Calculated properties

## Ag3SF2 [Immm]
r2SCAN+SOC results
remark: doubtful: it includes the strain energy of another functional's geometry
formation energy from the elements: -0.9 eV/atom

## SrMg3ZnO5 [Cm]
PBEsol results
formation energy from the elements: -2.4 eV/atom